Relaxed structures from a DFT study of Ni on In's site at the P core of the 90° Shockley partial in InP (F-43m)

They can include metastable forms and reference structures, such as a clean host or a free molecule. Learned potentials proposed many of the starting structures, and made any amorphous part.

The defect in the dipole's cell (In287NiP288, charge -3), relaxed in r2SCAN:
576
Lattice="20.4103 -20.5032 0.021 22.9027 20.5032 -0.0398 0 0 16.707" pbc="T T T"
P 11.415 -10.676 0.023
P 21.139 -7.266 0
P 28.308 -7.261 -0.003
In 8.95 -6.371 0.015
In 23.552 -6.397 -0.001
In 30.707 -6.395 0.022
P 30.794 -3.852 0.017
P 37.681 -3.926 0.007
P 8.85 -3.813 0.013
In 3.957 -2.981 0.006
In 26.113 -2.95 -0.003
In 1.098 0.424 0.005
In 8.184 0.405 0.033
P 36.85 2.928 0.025
P 22.077 2.986 -0.014
In 39.249 3.832 -0.02
In 17.38 3.899 -0.008
In 24.503 3.854 -0.012
P 31.885 6.333 0.043
P 17.441 6.443 0.001
P 24.604 6.415 -0.009
In 34.295 7.23 0.011
In 19.835 7.28 -0.008
In 27.033 7.256 -0.001
P 12.645 9.793 -0.019
P 19.839 9.83 0
P 27.053 9.824 -0.009
In 15.038 10.638 0.027
In 22.236 10.691 -0.011
In 29.477 10.677 0.005
P 22.178 13.249 -0.016
P 29.438 13.245 -0.017
In 17.378 14.038 -0.003
In 24.582 14.102 -0.022
In 19.619 17.497 -0.029
P 3.528 -0.442 0.067
P 14.997 13.177 0.084
In 14.548 0.592 0.193
In 31.925 3.716 0.226
In 33.166 -2.912 0.301
P 33.71 -0.472 1.174
In 12.057 0.595 1.459
P 35.958 -0.61 1.774
P 12.754 -3.721 1.926
In 12.671 -6.303 2.028
P 30.358 -0.439 2.027
In 25.416 0.43 1.995
In 40.826 0.437 2.047
P 11.424 3.038 2.01
In 6.75 3.897 2.03
In 13.787 3.943 2.044
In 9.063 7.288 2.026
P 22.833 20.056 2.048
P 17.611 -17.513 2.092
In 20.014 -16.655 2.096
P 19.906 -14.098 2.092
P 27.08 -14.059 2.064
In 14.99 -13.301 2.099
In 22.31 -13.242 2.089
P 15.029 -10.706 2.093
P 22.287 -10.684 2.085
P 29.448 -10.677 2.072
In 31.858 -9.881 2.083
In 10.214 -9.773 2.116
In 17.451 -9.836 2.093
In 24.687 -9.811 2.085
P 31.842 -7.354 2.087
P 17.517 -7.265 2.097
P 24.735 -7.259 2.082
P 10.23 -7.179 2.102
In 19.945 -6.408 2.09
In 27.139 -6.39 2.08
P 5.219 -3.817 2.106
P 20.105 -3.847 2.094
P 27.268 -3.842 2.067
In 36.484 -3.102 2.102
In 22.536 -2.968 2.079
In 7.642 -2.916 2.14
In 15.283 -2.931 2.056
In 29.658 -2.903 2.083
P 15.909 -0.443 2.115
P 22.957 -0.43 2.058
In 4.777 0.429 2.131
In 18.286 0.422 2.105
P 4.388 2.977 2.07
P 18.509 2.98 2.08
P 25.718 2.986 2.059
In 35.357 3.613 2.092
In 20.907 3.848 2.08
In 28.192 3.808 2.067
P 35.488 6.263 2.07
P 21.007 6.407 2.082
P 28.25 6.389 2.077
P 13.839 6.476 2.078
In 30.696 7.223 2.131
In 16.245 7.268 2.09
In 23.413 7.273 2.082
P 16.24 9.811 2.112
P 23.436 9.836 2.08
P 30.705 9.817 2.093
In 18.631 10.665 2.09
In 25.85 10.692 2.08
P 18.578 13.213 2.092
P 25.809 13.257 2.071
In 20.96 14.088 2.075
In 28.226 14.123 2.075
P 20.83 16.641 2.06
In 23.213 17.51 2.05
In 34.215 -6.495 2.211
P 7.234 -0.377 2.251
P 32.976 2.521 2.251
P 34.145 -3.982 2.379
Ni 32.338 0.331 2.662
P 12.319 -0.42 3.852
In 28.94 0.406 3.952
In 37.04 0.401 3.962
P 13.86 -7.19 4.149
P 30.66 -4.033 4.135
In 26.121 -2.973 4.147
In 11.644 -2.886 4.086
P 26.505 -0.439 4.116
P 39.556 -0.436 4.069
P 14.923 2.972 4.117
P 36.819 2.954 4.129
P 7.873 3.105 4.14
In 24.522 3.846 4.149
In 39.241 3.816 4.126
In 10.264 3.941 4.109
P 10.255 6.482 4.115
In 34.29 7.204 4.147
P 24.432 16.647 4.144
In 19.617 17.532 4.134
P 21.221 -17.52 4.182
In 23.619 -16.661 4.183
P 16.265 -14.118 4.178
P 23.504 -14.105 4.177
In 18.678 -13.258 4.177
In 25.898 -13.245 4.169
P 11.418 -10.695 4.192
P 18.674 -10.694 4.175
P 25.857 -10.694 4.17
In 28.255 -9.852 4.164
In 13.825 -9.782 4.168
In 21.087 -9.833 4.173
P 21.146 -7.274 4.171
P 28.26 -7.317 4.168
In 30.669 -6.538 4.175
In 16.31 -6.371 4.18
In 23.554 -6.398 4.166
In 9.029 -6.241 4.193
P 37.69 -3.904 4.198
P 16.434 -3.806 4.187
P 23.705 -3.845 4.162
P 9.064 -3.631 4.198
In 3.931 -2.991 4.185
In 18.906 -2.968 4.176
P 3.532 -0.447 4.175
P 19.368 -0.437 4.233
In 1.122 0.43 4.154
In 14.717 0.399 4.191
In 21.806 0.431 4.175
P 29.361 2.946 4.175
P 22.093 2.985 4.163
In 31.898 3.648 4.237
In 17.314 3.83 4.159
P 31.881 6.292 4.22
P 17.407 6.389 4.177
P 24.621 6.414 4.162
In 19.806 7.248 4.169
In 12.652 7.297 4.165
In 27.049 7.269 4.16
P 12.638 9.832 4.17
P 19.825 9.803 4.174
P 27.081 9.846 4.163
In 15.044 10.634 4.207
In 22.221 10.676 4.168
In 29.507 10.724 4.172
P 22.169 13.233 4.163
P 29.507 13.312 4.158
In 17.379 14.055 4.184
In 24.57 14.092 4.157
P 15.012 13.166 4.255
In 32.924 -2.972 4.418
In 8.355 0.587 4.381
P 32.303 -0.473 4.745
In 10.842 0.588 5.648
P 30.271 -0.594 5.898
P 36.141 -0.498 6.148
P 27.229 -3.876 6.249
In 29.631 -3.057 6.205
In 22.546 -2.976 6.25
In 25.404 0.445 6.225
In 40.799 0.427 6.152
P 11.43 3.037 6.172
In 20.898 3.835 6.246
In 28.153 3.839 6.227
In 13.821 3.86 6.219
P 13.833 6.415 6.235
P 35.544 6.378 6.246
In 9.065 7.286 6.216
In 23.411 7.261 6.248
In 25.847 10.677 6.25
P 25.799 13.24 6.243
In 20.96 14.096 6.247
In 28.214 14.101 6.24
P 20.824 16.653 6.226
In 23.209 17.522 6.229
P 22.842 20.073 6.2
P 17.585 -17.519 6.26
In 19.998 -16.667 6.267
P 19.897 -14.106 6.268
P 27.081 -14.064 6.271
In 22.303 -13.251 6.266
In 15.049 -13.243 6.264
P 15.048 -10.667 6.254
P 22.279 -10.691 6.264
P 29.45 -10.674 6.255
In 31.853 -9.854 6.281
In 10.216 -9.781 6.276
In 17.472 -9.823 6.261
In 24.679 -9.82 6.255
P 17.531 -7.26 6.253
P 24.72 -7.268 6.258
P 31.842 -7.322 6.288
P 10.23 -7.186 6.277
In 19.957 -6.406 6.257
In 27.126 -6.422 6.255
In 12.669 -6.307 6.261
P 20.115 -3.85 6.251
P 5.197 -3.847 6.263
P 12.742 -3.719 6.267
In 36.485 -3.036 6.268
In 7.609 -2.923 6.264
In 15.25 -2.916 6.298
P 6.987 -0.434 6.315
P 22.977 -0.439 6.255
In 4.616 0.423 6.298
In 18.127 0.428 6.305
P 4.378 2.983 6.257
P 18.486 2.975 6.252
P 25.7 2.998 6.25
In 35.607 3.797 6.263
In 6.751 3.89 6.255
P 21.002 6.398 6.255
P 28.238 6.409 6.259
In 30.684 7.231 6.275
In 16.229 7.251 6.266
P 16.236 9.798 6.291
P 23.433 9.824 6.254
P 30.703 9.822 6.264
In 18.63 10.652 6.262
P 18.584 13.199 6.262
In 34.224 -6.472 6.35
P 34.154 -3.939 6.44
P 15.662 -0.378 6.414
P 33.203 2.897 6.403
In 33.752 0.354 6.678
P 10.574 -0.437 8.025
In 29.194 0.409 8.11
In 37.336 0.402 8.185
In 25.89 -13.197 8.344
P 25.874 -10.65 8.346
In 13.837 -9.811 8.349
In 28.279 -9.806 8.34
P 28.307 -7.257 8.348
P 13.894 -7.236 8.326
In 16.335 -6.401 8.347
In 23.555 -6.394 8.347
P 37.678 -3.929 8.349
P 16.489 -3.846 8.342
P 23.71 -3.836 8.343
In 18.938 -2.989 8.346
In 11.268 -2.908 8.257
In 26.127 -2.95 8.326
P 19.374 -0.455 8.34
P 39.736 -0.453 8.292
P 26.666 -0.428 8.259
In 21.787 0.434 8.322
P 7.931 2.982 8.321
P 22.078 2.986 8.339
P 29.398 2.966 8.304
P 15.002 3.106 8.331
In 39.272 3.842 8.326
In 10.291 3.897 8.272
In 17.38 3.9 8.345
In 24.503 3.854 8.333
P 10.252 6.444 8.297
P 24.604 6.415 8.344
In 34.304 7.228 8.338
In 12.654 7.258 8.321
In 19.835 7.281 8.346
In 27.032 7.256 8.348
P 12.644 9.797 8.333
P 27.054 9.822 8.346
In 22.235 10.692 8.342
P 22.177 13.249 8.337
P 29.439 13.24 8.336
In 17.379 14.033 8.347
In 24.581 14.103 8.332
P 24.448 16.66 8.317
In 19.619 17.496 8.322
P 21.209 -17.521 8.358
In 23.605 -16.659 8.361
P 16.272 -14.096 8.361
P 23.507 -14.098 8.355
In 18.688 -13.244 8.359
P 11.415 -10.68 8.373
P 18.673 -10.679 8.356
In 21.088 -9.824 8.352
P 21.142 -7.263 8.352
In 8.95 -6.374 8.367
In 30.708 -6.404 8.366
P 8.849 -3.815 8.367
P 30.783 -3.849 8.35
In 3.956 -2.98 8.36
P 3.526 -0.441 8.422
In 1.096 0.425 8.36
In 8.184 0.406 8.386
P 36.867 2.937 8.35
In 31.885 3.75 8.434
P 31.883 6.344 8.382
P 17.441 6.444 8.353
P 19.839 9.831 8.354
In 15.035 10.647 8.376
In 29.478 10.671 8.353
P 14.99 13.19 8.425
In 14.548 0.592 8.547
In 33.19 -3.058 8.625
P 33.936 -0.598 9.222
In 12.057 0.595 9.812
P 35.996 -0.628 10.118
P 12.754 -3.722 10.279
P 30.05 -0.482 10.342
In 25.412 0.44 10.336
P 17.613 -17.51 10.448
P 19.906 -14.097 10.446
P 27.08 -14.059 10.417
In 22.311 -13.242 10.443
P 15.033 -10.694 10.446
P 22.285 -10.684 10.439
P 29.447 -10.676 10.426
In 31.858 -9.883 10.436
In 17.458 -9.831 10.446
In 24.686 -9.816 10.438
P 31.842 -7.351 10.44
P 17.519 -7.261 10.45
P 24.726 -7.263 10.435
In 19.947 -6.406 10.442
In 27.13 -6.408 10.433
In 12.671 -6.304 10.381
P 27.237 -3.855 10.422
P 20.107 -3.846 10.446
In 22.538 -2.968 10.427
In 29.642 -3.02 10.441
In 15.283 -2.932 10.408
P 22.958 -0.429 10.409
In 40.827 0.441 10.407
P 4.388 2.978 10.423
P 11.424 3.038 10.362
P 18.509 2.98 10.432
P 25.717 2.991 10.413
In 35.525 3.697 10.441
In 20.907 3.848 10.433
In 28.186 3.805 10.419
In 6.75 3.898 10.383
In 13.786 3.944 10.396
P 35.501 6.307 10.425
P 21.007 6.407 10.436
P 28.247 6.383 10.432
P 13.839 6.477 10.43
In 9.063 7.288 10.379
In 16.244 7.27 10.441
In 23.412 7.273 10.435
P 23.436 9.835 10.433
P 30.705 9.811 10.445
In 18.631 10.665 10.443
In 25.849 10.692 10.433
P 18.576 13.214 10.445
P 25.809 13.256 10.424
In 20.96 14.088 10.429
In 28.226 14.122 10.427
P 20.826 16.642 10.413
In 23.211 17.51 10.404
P 22.831 20.057 10.406
In 20.019 -16.654 10.451
In 15.017 -13.28 10.453
In 10.215 -9.777 10.467
P 10.23 -7.183 10.454
P 5.219 -3.818 10.458
In 36.503 -3.137 10.459
In 7.642 -2.917 10.493
P 15.91 -0.444 10.467
In 4.778 0.43 10.484
In 18.287 0.421 10.456
In 30.687 7.22 10.479
P 16.238 9.814 10.461
In 34.224 -6.521 10.571
P 7.234 -0.377 10.604
P 33.023 2.875 10.601
P 34.154 -3.993 10.756
In 32.373 0.383 11.006
P 12.32 -0.42 12.204
In 11.644 -2.887 12.439
P 39.547 -0.439 12.427
In 28.855 0.417 12.4
In 37.038 0.405 12.387
P 21.222 -17.52 12.537
In 23.62 -16.661 12.537
P 16.266 -14.114 12.536
P 23.503 -14.106 12.531
In 18.683 -13.256 12.533
In 25.898 -13.247 12.523
P 11.418 -10.689 12.549
P 18.674 -10.692 12.53
P 25.855 -10.696 12.525
In 28.253 -9.859 12.52
In 13.828 -9.779 12.527
In 21.087 -9.834 12.528
P 21.143 -7.274 12.525
P 28.253 -7.322 12.524
P 13.86 -7.189 12.503
In 30.668 -6.568 12.539
In 16.311 -6.371 12.534
In 23.551 -6.399 12.522
In 9.029 -6.243 12.546
P 30.646 -4.052 12.52
P 16.434 -3.805 12.54
P 23.696 -3.846 12.516
In 3.932 -2.992 12.537
In 18.906 -2.968 12.528
In 26.11 -2.981 12.514
P 3.534 -0.448 12.528
P 26.455 -0.436 12.484
In 1.125 0.431 12.509
In 14.718 0.398 12.543
In 21.806 0.431 12.528
P 29.362 2.945 12.539
P 14.923 2.972 12.469
P 22.093 2.985 12.516
P 36.832 2.958 12.517
P 7.873 3.105 12.493
In 17.314 3.83 12.511
In 24.521 3.846 12.509
In 39.263 3.822 12.492
In 10.264 3.941 12.461
P 17.407 6.39 12.528
P 24.621 6.414 12.516
P 10.254 6.482 12.469
In 19.805 7.248 12.523
In 34.304 7.216 12.526
In 12.652 7.295 12.518
In 27.048 7.266 12.521
P 12.638 9.83 12.523
P 19.824 9.804 12.527
P 27.081 9.843 12.516
In 22.221 10.675 12.521
In 29.506 10.723 12.526
P 22.169 13.233 12.516
P 29.507 13.311 12.509
In 17.383 14.049 12.542
In 24.57 14.091 12.51
P 24.432 16.647 12.496
In 19.621 17.528 12.493
P 37.691 -3.905 12.565
P 9.065 -3.633 12.551
P 19.368 -0.437 12.585
P 31.876 6.338 12.595
In 15.046 10.626 12.561
P 15.016 13.158 12.617
In 8.356 0.586 12.733
In 31.87 3.744 12.713
In 32.937 -3.1 12.855
P 32.278 -0.617 13.502
In 10.843 0.588 14.001
P 30.195 -0.617 14.316
P 36.072 -0.51 14.533
In 40.801 0.427 14.512
P 11.43 3.037 14.525
P 17.589 -17.52 14.624
In 20.001 -16.668 14.623
P 19.896 -14.107 14.624
P 27.08 -14.065 14.625
In 22.302 -13.253 14.621
In 15.048 -13.244 14.627
P 15.047 -10.668 14.611
P 22.276 -10.693 14.619
P 29.449 -10.678 14.611
In 31.853 -9.863 14.638
In 10.215 -9.778 14.638
In 17.471 -9.824 14.617
In 24.676 -9.824 14.611
P 17.53 -7.261 14.608
P 24.712 -7.273 14.614
P 10.23 -7.184 14.631
In 19.955 -6.407 14.613
In 27.118 -6.434 14.618
In 12.67 -6.306 14.616
P 20.11 -3.852 14.605
P 27.201 -3.887 14.615
P 5.198 -3.847 14.615
P 12.742 -3.719 14.621
In 29.605 -3.108 14.609
In 22.539 -2.977 14.609
In 36.481 -3.042 14.639
In 7.609 -2.924 14.616
P 22.965 -0.441 14.613
In 25.388 0.448 14.619
P 4.378 2.982 14.611
P 18.485 2.976 14.605
P 25.7 2.998 14.608
In 20.897 3.835 14.6
In 28.157 3.831 14.622
In 6.751 3.888 14.609
In 13.821 3.858 14.572
P 13.833 6.414 14.588
P 21.001 6.397 14.608
P 28.239 6.403 14.616
P 35.542 6.38 14.617
In 16.229 7.248 14.619
In 9.064 7.282 14.571
In 23.41 7.26 14.603
P 16.237 9.794 14.646
P 23.433 9.824 14.606
P 30.7 9.831 14.621
In 18.63 10.651 14.617
In 25.847 10.677 14.603
P 18.585 13.199 14.621
P 25.799 13.24 14.595
In 20.962 14.095 14.602
In 28.215 14.101 14.592
P 20.827 16.651 14.583
In 23.212 17.522 14.582
P 22.843 20.072 14.551
P 31.841 -7.331 14.651
In 34.228 -6.496 14.722
In 15.251 -2.916 14.651
P 6.989 -0.434 14.667
In 4.618 0.423 14.651
In 18.127 0.428 14.658
In 35.602 3.799 14.658
In 30.678 7.244 14.674
P 15.662 -0.378 14.767
P 33.193 2.906 14.812
P 34.166 -3.969 14.869
In 33.778 0.409 15.372
P 10.574 -0.437 16.379
In 11.269 -2.907 16.611
P 39.728 -0.455 16.639
P 26.668 -0.438 16.626
In 37.317 0.389 16.564
In 10.291 3.896 16.626
P 21.211 -17.522 16.713
In 23.605 -16.66 16.715
P 16.268 -14.103 16.718
P 23.507 -14.099 16.709
In 18.682 -13.249 16.715
In 25.89 -13.198 16.698
P 18.671 -10.684 16.711
P 25.873 -10.651 16.7
In 13.837 -9.811 16.708
In 21.085 -9.827 16.708
In 28.278 -9.807 16.696
P 13.894 -7.235 16.68
In 16.334 -6.401 16.702
P 16.488 -3.845 16.696
P 23.7 -3.841 16.7
In 18.937 -2.989 16.701
P 19.37 -0.455 16.695
In 21.782 0.434 16.682
In 29.221 0.398 16.66
P 7.931 2.981 16.675
P 29.416 2.963 16.673
P 15.001 3.106 16.685
P 10.252 6.442 16.651
In 12.654 7.255 16.675
P 24.45 16.659 16.67
